compound  space group  system  theory  remark  result
monoclinic zirconium(IV) oxide  #14  H-H pair (Hᵢ–Hᵢ), charge 0, atom: O with 3 Zr at 2.04 to 2.19 Å, 1.9 Å from the defect  PBEsol ΔSCF on r2SCAN geometries  such values missed their lab check  O 1s core-level shift relative to the same site in the perfect crystal -0.12 eV; O 1s XPS chemical shift vs. the mean of all oxygen sites in the defect-free crystal -0.34 eV
bare TiN(100)  -  O atom (bonded to C, and to Ti of the surface) of intact adsorbed HCOOH, coverage 0.86 per nm²  r2SCAN ΔSCF on r2SCAN+rVV10 geometries  not checked against measurements; at best metastable, as a reacted form is lower  O 1s CLS vs. C-bonded O in gas-phase HCOOH (WF of the adsorbate-free surface added) -3.51 eV; initial-state term of ΔEB(O 1s) relative to O attached to C in HCOOH gas, after adding the work function Φ of the adsorbate-free surface 0.18 eV; core-hole screening part of the O 1s CLS relative to O bonded to C in an isolated HCOOH molecule, with the pre-adsorption surface work function added to the binding energy -3.69 eV
InGaZnO₄ (amorphous, quench rate = 270 K/ps)  -  O atom (neighbours Zn at 1.89 Å (which has 4 O), Zn at 1.90 Å (4 O), Zn at 1.99 Å (4 O), Zn at 2.10 Å (5 O)), quenched sample no. 6, free of defects  r2SCAN ΔSCF  not checked against measurements; a learned potential made the glass  O 1s core-level binding energy shift relative to the O average in the defect-free film -0.15 eV
amorphous SiO₂/monolayer MoS₂ stack  -  O atom (bonded to 1 Si at 1.54 Å; 0.0 Å from the defect's centre; 0.7 Å into the amorphous SiO2 from the interface) at an O dangling bond (backed by one Si) (charge -1; 0.7 Å into the amorphous SiO2 from the interface) in a stack  r2SCAN ΔSCF on HSE06+D3(BJ) geometries  atoms' shifts narrowly missed their lab check; one small model of the interface  O 1s chemical shift from the average binding energy in the bulk-like region of the amorphous SiO₂ in the absence of the defect -5.22 eV
(2×2) phase of fcc-site O on Ir(111) at 1/4 ML coverage  -  O atom (bonded to C; one of 4 alike) of intact adsorbed Mo(CO)6, adsorption density 0.98 nm⁻²  RPBE ΔSCF on r2SCAN+rVV10 geometries  not checked against measurements; partly dissociated, with a bond stretched by over 18%; at best metastable, as a reacted form is lower; a bond of the surface opens  O 1s XPS chemical shift (work function of the adsorbate-free surface added) from O bound to C in gas-phase molybdenum hexacarbonyl -1.63 eV
amorphous Ga-Zn oxide (Ga:Zn = 1:1)  -  O atom (neighbours Ga at 1.81 Å (which has 4 O), Zn at 1.86 Å (3 O), Zn at 1.96 Å (4 O); 2.75 Å from the defect) at an O vacancy holding one H (charge +1; as H on metal; the missing O was bonded to 2 Ga and 2 Zn; nearest metals Ga at 1.8 Å, Zn at 2.0 Å, Ga at 2.5 Å, Zn at 2.7 Å and Zn at 2.9 Å)  HSE06 ΔSCF on r2SCAN geometries  not checked against measurements; a learned potential made the glass; without the cell's charged background, about 0.2 eV higher per unit of positive charge  O 1s core-level binding energy shift relative to the O average in the defect-free film 0.19 eV
sandwich of non-crystalline SiO₂ between TiN(001) slabs (oxygen content raised by 1.7 atoms per nm²)  -  O atom (bonded to 2 Si at 1.62 to 1.71 Å with an angle of 96°; 2.6 Å from the defect's centre; 3.8 Å into the amorphous SiO2 from the electrode's outer plane) at interstitial O (2.0 Å into the amorphous SiO2 from the electrode's outer plane) in a stack  LAK ΔSCF on r2SCAN geometries  atoms' shifts narrowly missed their lab check; one small model of the interface  change in the same atom's O 1s binding energy on introducing the defect -1.34 eV
amorphous Ga2O3  -  O atom (neighbours Ga at 1.83 Å (which has 4 O), Ga at 1.85 Å (4 O), Ga at 2.10 Å (5 O); 3.38 Å from the defect) at an O vacancy holding one H (charge +1; as H on metal; the missing O was bonded to 3 Ga; nearest metals Ga at 1.8 Å, Ga at 1.9 Å, Ga at 2.4 Å, Ga at 3.3 Å and Ga at 3.6 Å)  HSE06 ΔSCF on r2SCAN geometries  not checked against measurements; a learned potential made the glass; without the cell's charged background, about 0.2 eV higher per unit of positive charge  O 1s core-level binding energy shift relative to the O average in the defect-free film 0.24 eV
monoclinic HfO₂(001) slab supported on non-crystalline SiO₂  -  O atom (bonded to 1 Si at 1.68 Å and 2 Hf at 2.20 to 2.23 Å; 4.1 Å from the defect's centre; at the interface) at an O vacancy with added 2 H (charge +4; 0.9 Å into the amorphous SiO2 from the interface) in a stack  PBEsol ΔSCF on HSE06 geometries  atoms' shifts narrowly missed their lab check; one small model of the interface; includes a wider rearrangement of the stack; atoms move off their sites; the passivant doesn't stay bonded at the defect; the defect has rebonded away from its first site  O 1s XPS peak shift on the binding-energy scale, measured from the mean position inside the defect-free monoclinic-phase HfO₂ 2.27 eV; initial-state term of ΔEB(O 1s) relative to the mean EB inside defect-free monoclinic HfO₂ 1.71 eV; final-state (screening) contribution to the O 1s binding-energy shift with respect to the mean peak position inside the monoclinic HfO₂ without the defect 0.56 eV
rutile SnO2  P42/mnm  vacancy of O, charge +2, atom: O with 3 Sn at 2.02 to 2.21 Å, 2.5 Å from the defect  PBEsol ΔSCF on r2SCAN geometries  such values missed their lab check  binding-energy shift of the O 1s photoemission peak from its position in the defect-free material 1.21 eV
SiO₂/GaN (polar faces)  -  O atom (bonded to 2 Si at 1.61 to 1.63 Å with an angle of 143°; 4.8 Å from the defect's centre; 3.2 Å into the amorphous SiO2 from the interface at the Ga face (0001) of GaN) at an O vacancy (charge 0; 1.2 Å into the amorphous SiO2 from the interface at the Ga face (0001) of GaN) in a stack  r2SCAN ΔSCF on HSE06 geometries  atoms' shifts narrowly missed their lab check; one small model of the interface  O 1s chemical shift from the average binding energy in the bulk-like region of the amorphous SiO₂ in the absence of the defect -0.18 eV
amorphous In2O3  -  O atom (of a hydroxyl; neighbours In at 2.16 Å (which has 5 O), In at 2.43 Å (6 O), In at 2.44 Å (6 O); H at 0.978 Å; 0.98 Å from the defect) at interstitial H (charge -1; as a hydroxyl; nearest metals In at 2.7 Å, In at 2.7 Å, In at 2.8 Å, In at 3.0 Å and In at 3.1 Å)  r2SCAN ΔSCF  a learned potential made the glass; it may ionize in a larger cell; metals trap two of the electrons, and in HSE06 such forms are almost never as stable as charge +1; without the cell's charged background, about 0.2 eV higher per unit of positive charge  O 1s core-level binding energy shift relative to the O average in the defect-free film 1.04 eV
α-quartz silicon(IV) oxide  #154  Al replacing Si (Al_Si), charge -1, atom: O with 1 Si at 1.58 Å and 1 Al at 1.73 Å, 1.7 Å from the defect  HSE06 ΔSCF on r2SCAN geometries  such values missed their lab check; r2SCAN's shift here is over 100% off that measured for like bonds  binding-energy shift of the O 1s photoemission peak from its position in the defect-free material -2.35 eV
clean (101) face of TiO₂ in the anatase structure  -  O atom (in ClMoO2; bonded to Mo, and to Ti of the surface) of the adsorbed product of the step MoO2Cl2 → MoO2Cl* + Cl*, adsorption density 0.86 nm⁻²  PBEsol ΔSCF on r2SCAN+rVV10 geometries  not checked against measurements; the product may have lower forms  ΔBE(O 1s) vs. O bonded to Mo in MoO₂Cl₂(g) -1.92 eV
amorphous Al2O3 on amorphous InGa3Zn2O8  -  O atom (bonded to 3 Al at 1.79 to 1.86 Å; 1.2 Å into the amorphous Al2O3 from the interface) in a stack  PBEsol ΔSCF on HSE06 geometries  atoms' shifts narrowly missed their lab check; one small model of the interface; includes this model's interface dipole  ΔEB(O 1s) referenced to the average line position inside the a-InGa₃Zn₂O₈ layer 0.44 eV; initial-state shift ΔEB of the O 1s level relative to its mean in the interior of the amorphous InGa₃Zn₂O₈ -0.63 eV; final-state contribution to the O 1s core-level shift relative to the mean line inside the amorphous InGa₃Zn₂O₈ 1.07 eV
bilayer of a-HfO₂ on top of a-Al₂O₃  -  O atom (bonded to 1 Al at 1.82 Å and 2 Hf at 2.07 to 2.17 Å; 1.6 Å from the defect's centre; 1.3 Å into the amorphous HfO2 from the interface) at an O vacancy (charge +1; spin moment 1 μB; 1.7 Å into the amorphous HfO2 from the interface) in a stack  HSE06 ΔSCF  atoms' shifts narrowly missed their lab check; one small model of the interface; the mean of any spin-split line; includes a wider rearrangement of the stack; the carrier is trapped on other atoms nearby  O 1s chemical shift from the average binding energy in the bulk-like region of the amorphous HfO₂ in the absence of the defect 0.35 eV